Relaxed structures from a DFT study of interstitial H near the interface of amorphous SiO2 on β-Ga2O3(010)

They can include metastable forms and reference structures, such as a clean host or a free molecule. Learned potentials proposed many of the starting structures, and made any amorphous part.

A periodic cell (Ga128HO352Si80, charge +1), relaxed in HSE06:
561
Lattice="9.5114 11.2917 0 -14.9839 11.2917 0 0 0 24.9266" pbc="T T T"
O 1.224 3.141 0.123
O -1.527 14.393 0.071
O -6.229 16.435 0.343
O -3.492 5.156 0.357
O -5.042 14.031 0.423
O -2.308 2.748 0.455
Ga -5.54 5.073 0.529
Ga -2.461 6.745 0.476
O -4.643 10.504 0.504
O 7.616 10.523 0.514
Ga 1.307 12.5 0.495
Ga -8.261 16.377 0.513
Ga -5.211 18.039 0.487
Ga 0.217 4.567 0.592
Ga -2.521 15.829 0.555
Ga -10.869 12.194 0.684
O -7.649 7.019 0.778
O 4.597 7.069 0.797
O -3.838 8.075 0.774
O -8.234 9.608 0.806
O 4.015 9.676 0.812
O -8.867 12.661 0.836
O 3.339 12.669 0.81
O 2.513 15.419 0.812
O -9.777 15.522 0.777
O -6.576 19.383 0.78
O 1.125 6.146 0.873
O -1.607 17.375 0.893
Ga -6.663 10.4 0.988
Ga 5.625 10.406 0.991
Ga -14.399 11.243 1.016
Ga -2.158 11.244 0.993
O -12.763 11.978 1.024
O -0.494 11.954 1.04
O -2.23 20.062 0.976
O 0.531 8.935 1.067
Ga 2.902 6.368 1.215
Ga 0.148 17.689 1.218
O -1.488 6.833 2.048
H 1.015 10.296 2.055
O -4.245 18.101 2.058
O -0.71 4.148 2.185
Ga 0.416 7.467 2.211
Ga -9.329 9.543 2.223
O -2.243 9.815 2.183
O -3.44 15.411 2.162
Ga -2.325 18.734 2.216
O -4.97 21.104 2.193
O 0.014 1.198 2.322
O -5.345 5.881 2.275
Ga 3.102 9.424 2.306
O -2.717 12.475 2.32
O 1.079 13.369 2.317
Ga -10.522 15.113 2.312
Ga 1.721 15.122 2.347
O -8.038 17.176 2.266
Ga -2.49 3.416 2.4
Ga -6.588 7.217 2.39
Ga 5.701 7.202 2.399
O -5.904 8.935 2.358
O 6.348 8.943 2.364
O -10.449 10.95 2.365
Ga -7.882 12.835 2.415
Ga 4.347 12.842 2.394
O -11.19 13.409 2.38
O -7.139 14.521 2.378
O 5.098 14.515 2.39
Ga -5.225 14.707 2.387
O 3.143 5.111 2.515
O -9.808 7.712 2.495
O 2.454 7.686 2.5
Ga -3.982 9.082 2.485
O -6.618 11.491 2.508
O 5.607 11.495 2.517
Ga -0.848 13.034 2.506
Ga -13.083 13.061 2.492
O 0.424 16.419 2.516
Ga -6.7 20.377 2.496
O 1.764 10.69 2.551
O -3.003 4.831 3.722
Ga -2.352 6.569 3.7
Ga -1.139 9.913 3.737
Ga -2.445 15.594 3.733
O -5.727 16.115 3.734
Ga -5.097 17.86 3.712
Ga -3.813 21.229 3.712
Ga -0.995 0.905 3.795
O -2.215 2.268 3.831
Ga 0.287 4.306 3.754
Ga -5.007 4.576 3.762
O 0.876 6.062 3.839
O -3.617 7.897 3.849
O 0.018 8.505 3.785
O -8.283 9.636 3.836
Ga -3.753 12.183 3.786
O -4.951 13.559 3.822
Ga -7.733 15.86 3.763
O -1.864 17.347 3.834
O -2.705 19.788 3.785
O 1.539 2.974 3.862
O -7.517 6.926 3.92
O 4.739 6.93 3.914
O 4.015 9.628 3.906
Ga -6.467 10.214 3.942
O -4.419 10.44 3.865
O 7.834 10.452 3.868
O -12.699 11.69 3.899
O -0.441 11.665 3.894
Ga -10.667 11.967 3.895
O 3.355 12.532 3.899
O -8.855 12.605 3.934
O -1.18 14.259 3.85
O 2.683 15.246 3.914
O -9.561 15.287 3.889
O -6.367 19.185 3.859
Ga 2.881 6.31 4.016
Ga 5.83 10.233 3.965
Ga 1.543 11.965 3.976
Ga 0.135 17.629 4.011
O -0.693 4.049 5.289
O -5.239 5.692 5.34
O -1.454 6.726 5.297
O -2.065 9.713 5.325
O -2.774 12.375 5.34
O -7.216 14.485 5.344
O 5.016 14.467 5.335
O -3.413 15.329 5.277
O -7.962 16.994 5.34
O -4.189 18.013 5.304
O -4.781 21.005 5.302
O -0.036 1.091 5.354
Ga -2.524 3.43 5.362
Ga -6.471 7.047 5.435
Ga 5.786 7.052 5.435
Ga 0.373 7.342 5.356
O -9.895 7.629 5.407
O 2.358 7.626 5.403
O -5.896 8.832 5.365
O 6.367 8.838 5.379
Ga -3.904 9.093 5.391
Ga -9.265 9.39 5.36
Ga 2.982 9.381 5.406
O -10.499 10.742 5.407
Ga 4.379 12.729 5.432
Ga -13.186 12.996 5.365
Ga -0.957 13.002 5.378
O -11.209 13.273 5.384
O 1.019 13.279 5.376
Ga -5.251 14.735 5.354
Ga -10.571 15.033 5.425
Ga 1.657 15.047 5.446
Ga -2.367 18.644 5.356
Ga -6.613 20.388 5.399
O 3.17 5.105 5.458
O 1.751 10.738 5.452
O -6.644 11.352 5.456
O 5.6 11.364 5.469
Ga -7.841 12.741 5.451
O 0.418 16.404 5.455
O -2.267 2.193 6.816
O 1.551 2.872 6.841
Ga 0.329 4.233 6.806
O -3.024 4.716 6.799
Ga -2.469 6.49 6.824
O -3.668 7.879 6.836
O -5 13.487 6.808
O -1.189 14.165 6.847
Ga -2.409 15.532 6.803
O -5.747 16.012 6.808
Ga -5.196 17.786 6.837
O -6.392 19.176 6.845
Ga -1.038 0.85 6.869
Ga -5.021 4.477 6.863
O 0.909 5.988 6.883
O 0.125 8.468 6.903
O -8.289 9.544 6.916
O 3.964 9.548 6.945
Ga -1.053 9.861 6.87
Ga -6.442 10.118 6.92
Ga 5.818 10.119 6.93
O -4.412 10.388 6.876
O 7.842 10.392 6.88
O -12.683 11.642 6.899
O -0.438 11.64 6.901
Ga -10.708 11.897 6.939
Ga -3.78 12.137 6.863
O -8.892 12.487 6.936
O 3.344 12.486 6.932
Ga -7.749 15.777 6.862
O -1.832 17.284 6.886
O -2.616 19.76 6.908
Ga -3.788 21.16 6.858
Ga 2.927 6.252 6.989
O -7.463 6.843 6.959
O 4.788 6.851 6.959
Ga 1.534 11.887 6.992
O -9.596 15.201 6.977
O 2.642 15.192 6.988
Ga 0.182 17.553 6.988
Ga -2.496 3.316 8.324
O -0.669 3.947 8.309
Ga -3.913 9.068 8.346
Ga -13.192 12.962 8.305
Ga -0.952 12.959 8.313
O -7.234 14.364 8.321
O 5.01 14.362 8.319
Ga -5.233 14.609 8.32
O -3.405 15.237 8.305
O -0.008 0.975 8.386
O -5.145 5.666 8.377
O -1.493 6.623 8.38
Ga 0.356 7.22 8.433
O -9.9 7.573 8.419
O 2.349 7.569 8.42
O -5.92 8.805 8.393
O 6.333 8.806 8.401
O -2.057 9.616 8.392
O -6.682 11.32 8.423
O 5.567 11.322 8.43
O -2.749 12.261 8.381
O -7.877 16.961 8.38
O -4.226 17.914 8.397
Ga -2.381 18.517 8.437
Ga -6.642 20.361 8.354
O -4.789 20.913 8.389
O 3.157 5.06 8.471
Ga -6.42 6.99 8.499
Ga 5.83 6.991 8.504
Ga -9.295 9.337 8.454
Ga 2.957 9.327 8.481
O -10.514 10.716 8.492
O 1.729 10.701 8.522
Ga -7.933 12.655 8.492
Ga 4.313 12.654 8.486
O -11.22 13.259 8.475
O 1.023 13.251 8.482
O 0.416 16.351 8.469
Ga -10.533 15.046 8.611
Ga 1.707 15.045 8.623
O -2.919 4.555 9.741
O -5.658 15.844 9.746
O -2.142 2.084 9.827
O 1.436 2.742 9.819
Ga 0.282 4.158 9.845
O -3.73 7.788 9.758
O -4.879 13.376 9.826
O -1.306 14.034 9.82
Ga -2.456 15.456 9.842
O -6.462 19.08 9.767
Ga -4.869 4.352 9.873
O 0.898 5.876 9.919
Ga -2.531 6.377 9.88
Ga -6.453 10.128 9.864
Ga 5.802 10.129 9.871
O -4.434 10.345 9.859
O 7.817 10.347 9.862
Ga -3.713 12.016 9.937
Ga 8.539 12.018 9.937
Ga -7.61 15.642 9.875
O -1.838 17.171 9.918
Ga -5.269 17.665 9.894
Ga 2.894 6.266 9.979
O -7.459 6.86 9.988
O 4.79 6.862 9.993
O -0.072 8.2 10.021
O -8.304 9.585 9.975
O 3.95 9.585 9.993
Ga -1.086 9.683 9.956
O -12.713 11.461 9.974
O -0.471 11.457 9.981
Ga -10.781 11.946 9.998
Ga 1.466 11.927 10.034
O -8.964 12.479 10.014
O 3.281 12.477 10.011
Ga 0.155 17.562 9.976
O -2.805 19.498 10.028
Ga -3.818 20.981 9.951
O -9.452 15.394 10.068
O 2.799 15.389 10.072
O -7.114 14.367 11.216
O 5.141 14.368 11.214
Ga -2.506 3.167 11.305
O 3.496 5.037 11.34
O -9.866 7.541 11.32
O 2.379 7.541 11.318
Ga -4.122 8.732 11.302
Ga -13.22 12.907 11.272
Ga -0.983 12.912 11.274
Ga -5.249 14.463 11.301
O 0.758 16.324 11.332
Ga -6.852 20.022 11.311
O -0.644 3.804 11.428
Ga -6.931 5.723 11.353
O -4.997 5.697 11.383
O -2.351 9.568 11.394
O -11.384 13.149 11.414
O 0.853 13.144 11.423
O -3.382 15.099 11.424
Ga -9.672 17.022 11.367
O -7.742 16.989 11.393
O -5.085 20.863 11.394
O -5.935 9.157 11.503
O 6.318 9.158 11.511
O -6.832 11.405 11.487
O 5.423 11.404 11.49
O 0.055 0.805 11.592
Ga 0.585 7.14 11.646
Ga -9.177 9.191 11.579
Ga 3.073 9.186 11.593
O -2.681 12.091 11.596
Ga -7.999 12.84 11.566
Ga 4.257 12.839 11.555
O -2.383 6.164 11.682
O -5.131 17.441 11.697
Ga -2.148 18.445 11.653
O -10.63 10.377 11.796
O 1.615 10.372 11.801
Ga -11.535 14.786 12.199
Ga 0.705 14.787 12.199
O 1.64 3.14 12.55
Si -3.817 6.227 12.467
Si -2.257 10.75 12.5
O -1.103 14.437 12.549
Si -6.564 17.515 12.48
Si -4.994 22.049 12.496
Si -6.685 10.168 12.576
Si 5.567 10.169 12.581
O -0.044 8.491 12.707
O -2.772 19.796 12.718
Si 0.299 4.114 12.779
O 0.602 5.66 12.757
O -4.112 7.752 12.827
Si -2.444 15.412 12.776
O -2.142 16.959 12.755
O -6.847 19.043 12.836
O -2.418 2.299 12.9
O -12.96 11.069 12.851
O -0.712 11.053 12.868
O -5.16 13.6 12.898
O -8.09 9.548 12.975
O 4.162 9.552 12.984
Si 0.542 9.939 12.979
Si -11.703 9.957 12.973
O -9.073 12.849 12.992
O 3.172 12.854 12.97
O -7.15 6.247 13.104
O 5.085 6.249 13.124
O -3.211 10.428 13.714
O -10.388 15.041 13.735
O 1.854 15.04 13.73
O -5.943 21.723 13.713
O -3.713 5.282 13.763
O -5.809 10.649 13.815
O 6.442 10.651 13.821
O -6.476 16.571 13.779
O -0.385 3.464 14.081
O -3.127 14.763 14.078
Si -9.248 13.835 14.206
Si 3.007 13.84 14.184
Si -1.716 2.555 14.31
Si -4.456 13.853 14.307
Si -10.434 16.683 14.333
Si 1.81 16.689 14.31
O -11.198 10.033 14.506
O 1.066 9.983 14.507
O -7.901 14.573 14.59
O 4.351 14.588 14.554
Si -4.461 10.877 14.662
Si 7.792 10.873 14.666
O 3.009 5.54 14.83
O 0.263 16.852 14.781
O -1.438 1.122 15.031
Si -3.945 4.264 14.984
O -4.177 12.417 15.022
Si -6.689 15.552 15.002
O -2.652 3.391 15.316
O -5.388 14.686 15.32
O 2.381 13.088 15.439
O -9.901 13.104 15.459
O -1.445 18.834 15.549
O -6.726 5.453 15.562
O 1.301 7.5 15.603
O -9.452 16.739 15.582
Si -11.006 9.151 15.845
Si 1.249 9.116 15.858
O -4.572 9.941 15.953
O 7.68 9.929 15.952
Si -0.424 17.658 16.026
Si 2.336 6.336 16.089
O -4.308 5.01 16.358
O -5.207 7.424 16.391
O -7.041 16.297 16.381
O -7.944 18.711 16.432
O -9.596 9.581 16.5
O 2.649 9.56 16.524
Si -5.614 5.902 16.64
O -7.075 9.255 16.592
O 5.171 9.253 16.599
O -8.677 7.126 16.719
Si -8.348 17.185 16.672
O 3.591 7.115 16.766
Si -5.512 8.942 16.799
Si 6.736 8.944 16.81
O -12.125 9.494 16.962
O 0.119 9.476 16.959
O 0.389 12.766 17.009
Si -10.35 13.301 16.982
Si 1.91 13.296 16.952
O -1.161 16.614 17.048
O 1.636 5.291 17.136
O -11.874 12.788 17.064
Si -8.451 8.672 17.166
Si 3.805 8.667 17.195
O -10.268 14.858 17.422
O 1.979 14.859 17.372
O -9.409 12.466 17.995
O 2.849 12.484 17.988
O -6.138 5.609 18.146
O -1.943 13.156 18.227
O -8.866 16.887 18.18
O 0.806 1.901 18.305
O -1.721 2.176 18.387
O -5.259 9.07 18.371
O 6.977 9.107 18.379
O -3.474 10.961 18.432
Si -0.421 12.687 18.401
O -4.459 13.438 18.36
O 8.765 10.997 18.454
Si -12.662 12.696 18.469
O -7.005 13.286 18.527
O 5.234 13.367 18.532
Si -12.288 9.691 18.564
Si -0.032 9.691 18.557
Si -1.702 16.811 18.584
Si 1.103 5.487 18.678
Si -9.699 15.625 18.746
Si 2.518 15.648 18.694
O -3.309 16.734 18.706
O -0.507 5.412 18.778
O -8.565 8.641 18.784
O 3.697 8.652 18.817
Si -0.52 1.243 18.911
O -0.473 11.184 18.933
Si -3.256 12.504 18.872
O -1.169 18.28 18.941
O 1.608 6.973 19.011
O -1.178 8.676 19.033
O -12.739 11.178 18.955
O -3.924 19.956 19.018
Si -2.977 2.713 19.238
Si -8.461 13.027 19.183
Si 3.78 13.077 19.175
Si -5.717 13.968 19.213
Si -4.399 9.982 19.35
O -5.606 15.572 19.32
O -2.841 4.313 19.369
O -10.939 9.467 19.426
O 1.316 9.472 19.419
Si 7.841 10.008 19.361
O 0.337 13.648 19.446
O -11.885 13.623 19.53
Si -9.912 8.234 19.595
Si 2.348 8.251 19.628
O -8.893 14.531 19.624
O 3.297 14.566 19.613
O 1.306 16.137 19.633
O -1.192 15.745 19.699
O -10.876 16.095 19.737
O 1.619 4.45 19.82
Si -4.46 16.586 19.836
Si -1.676 5.302 19.891
O -5.204 17.979 20.096
O -2.403 6.701 20.158
Si 0.195 15.083 20.183
Si -4.872 19.537 20.236
Si 2.999 3.752 20.308
Si -2.11 8.268 20.265
O -3.513 9.023 20.27
O -5.336 10.853 20.331
O -6.255 20.327 20.262
O 6.904 10.865 20.355
O -8.528 12.008 20.422
O 3.733 12.061 20.42
O -0.583 1.189 20.547
O -3.303 12.457 20.51
O -5.686 13.424 20.739
O 6.539 13.434 20.754
O -9.606 7.851 21.116
O 2.62 7.914 21.17
Si -4.788 12.147 21.164
Si 7.442 12.163 21.188
O -0.992 4.879 21.315
O -3.763 16.165 21.258
O -4.161 19.892 21.64
O -1.4 8.671 21.661
Si -9.229 11.678 21.847
Si 3.016 11.742 21.834
O -10.745 12.22 21.84
O 1.495 12.282 21.79
O 0.39 14.753 21.752
O -11.753 14.697 21.872
O -9.011 10.114 22.18
O 3.225 10.185 22.201
Si -9.38 8.584 22.531
Si 2.87 8.657 22.571
Si 0.64 13.384 22.635
O -4.881 11.879 22.706
O 7.343 11.9 22.73
Si -3.896 15.522 22.716
Si -1.144 4.228 22.763
Si -11.542 13.305 22.77
O -3.019 14.166 22.794
O -0.248 2.892 22.851
O -0.84 12.756 22.919
O -5.476 15.147 22.932
O -2.725 3.841 22.953
O -8.44 12.528 22.971
O 3.776 12.586 22.979
O -13.068 12.756 22.978
O -8.156 7.728 23.22
Si -1.842 8.766 23.193
Si -4.603 20.015 23.17
O 4.087 7.79 23.251
O -10.704 8.43 23.445
O -3.396 9.316 23.378
O -6.143 20.613 23.366
O 1.562 8.55 23.523
Si -2 13.413 23.795
O -4.645 18.572 23.835
Si 0.773 2.135 23.855
O -1.824 7.329 23.867
O -3.576 21 23.93
O -5.894 6.216 24.041
O -0.84 9.776 23.973
O -8.624 17.556 24.047
O 1.287 13.704 24.053
O -3.574 16.305 24.093
O -0.875 5.02 24.151
Si -6.948 7.402 24.21
Si 5.301 7.44 24.228
O -10.897 13.494 24.207
O -6 8.764 24.265
O 6.243 8.808 24.293
Ga -4.792 12.254 24.436
Si -7.973 12.888 24.425
Si 4.287 12.9 24.429
O -7.492 14.469 24.408
O 4.768 14.477 24.426
Si -5.97 15.042 24.438
O -0.145 0.911 24.52
Si -3.224 3.762 24.46
Si -11.533 9.429 24.467
Si 0.718 9.554 24.512
O -10.695 10.767 24.486
O -2.885 12.182 24.489
Ga 7.475 12.279 24.455
Si -4.439 9.098 24.562
O 1.53 10.913 24.554
Si -7.167 20.408 24.566
O -6.647 11.969 24.771
O 5.601 11.984 24.784
